crystal	space group	case	functional	remark	solute–vacancy binding enthalpy at 0 K (positive when the pair is bound) [eV]
Ni2Al3	P-3m1, No. 164	Pd diffusion by exchange with a vacancy, on Ni's site, paired with a vacancy of Ni	r²SCAN	not checked against measurements	0.04
OsAl	Pm-3m, No. 221	Ru diffusion by exchange with a vacancy, on Al's site, paired with a vacancy of Al	PBEsol on r2SCAN geometries	not checked against measurements; in the lowest pair an atom of Os has filled the Al vacancy and left its own site empty	0.94
AuAl2	Fm-3m, No. 225	Sb diffusion by exchange with a vacancy, on Al's site, paired with a vacancy of Al	RPBE on r2SCAN geometries	not checked against measurements	0.55
WC	P-6m2, No. 187	Ge diffusion by exchange with a vacancy, on C's site, paired with a vacancy of C	r²SCAN	not checked against measurements	0.23
Ti3SiC2	P6_3/mmc, No. 194	Ca diffusion by exchange with a vacancy, on Si's site, paired with a vacancy of Si	PBEsol on r2SCAN geometries	not checked against measurements	-0.08
TaN	P-62m, No. 189	Bi diffusion by exchange with a vacancy, on Ta's site, paired with a vacancy of Ta	optB86b-vdW on r2SCAN geometries	not checked against measurements; may not be converged with the cell's size	0.06
Ru2Al3	I4/mmm	Li migration by the vacancy mechanism, on Ru's site, paired with a vacancy of Ru	optB86b-vdW on r2SCAN geometries	not checked against measurements	0.39
NbC	Fm-3m, No. 225	Ag diffusion by exchange with a vacancy, on C's site, paired with a vacancy of C	PBEsol on r2SCAN geometries	not checked against measurements; the ideal crystal is unstable in this method	0.01
TaSi2	P6_222, No. 180	Sn diffusion by exchange with a vacancy, on Si's site, paired with a vacancy of Si	PBEsol on r2SCAN geometries	not checked against measurements	0.44
RhAl	Pm-3m, No. 221	Na diffusion by exchange with a vacancy, on Al's site, paired with a vacancy of Al	RPBE on r2SCAN geometries	not checked against measurements	-0.17
TiSi2	Fddd, No. 70	Sc diffusion by exchange with a vacancy, on Ti's site, paired with a vacancy of Ti, axes a < b < c	RPBE on r2SCAN geometries	not checked against measurements	0.10
NbSi2	P6_222, No. 180	In diffusion by exchange with a vacancy, on Si's site, paired with a vacancy of Si	PBEsol on r2SCAN geometries	not checked against measurements	0.27
Pd2Si	P-62m, No. 189	Mn diffusion by exchange with a vacancy, on Pd's site, paired with a vacancy of Pd	r²SCAN	not checked against measurements	0.03
WSi2	I4/mmm, No. 139	Rh diffusion by exchange with a vacancy, on Si's site, paired with a vacancy of Si	RPBE on r2SCAN geometries	not checked against measurements; may not be converged with the cell's size	0.25
RuSi	Pm-3m, No. 221	Hf diffusion by exchange with a vacancy, on Ru's site, paired with a vacancy of Ru	r²SCAN	not checked against measurements; may not be converged with the cell's size	0.38
Al3Sc	Pm-3m, No. 221	Zr diffusion by exchange with a vacancy, starting from Zr on Al's site and a vacancy of Al, whose lowest pair has Zr moved to Sc's site	optB86b-vdW on r2SCAN geometries	not checked against measurements; the host rearranges differently round the pair and the lone vacancy	0.53
ScAl	Pm-3m, No. 221	Mo diffusion by exchange with a vacancy, starting from Mo on Sc's site and a vacancy of Sc, whose lowest pair has Mo moved to Al's site	PBEsol on r2SCAN geometries	not checked against measurements; the host rearranges differently round the pair and the lone vacancy	0.54
W2C	P-31m	Ir migration by the vacancy mechanism, on W's site, paired with a vacancy of W	r²SCAN	not checked against measurements	0.48
Ti2N	P4_2/mnm, No. 136	Ga diffusion by exchange with a vacancy, on Ti's site, paired with a vacancy of Ti	PBEsol on r2SCAN geometries	not checked against measurements; the host rearranges differently round the pair and the lone vacancy	0.42
VN	P-6m2	Cd migration by the vacancy mechanism, on V's site, paired with a vacancy of V	r²SCAN	not checked against measurements; a structure wasn't relaxed in its final electronic state	0.70
Ti2AlN	P63/mmc	K migration by the vacancy mechanism, on Al's site, paired with a vacancy of Al	PBEsol on r2SCAN geometries	not checked against measurements	0.71
Ta2AlC	P63/mmc	Ti migration by the vacancy mechanism, starting from Ti on Al's site and a vacancy of Al, whose lowest pair has Ti moved to Ta's site	PBEsol on r2SCAN geometries	not checked against measurements; the host rearranges differently round the pair and the lone vacancy	0.13
IrSi	Pnma	W migration by the vacancy mechanism, on Ir's site, paired with a vacancy of Ir, axes b < a < c	r²SCAN	not checked against measurements	0.10
MoC	P-6m2, No. 187	Cd diffusion by exchange with a vacancy, on C's site, paired with a vacancy of C	RPBE on r2SCAN geometries	not checked against measurements; the host rearranges differently round the pair and the lone vacancy	0.58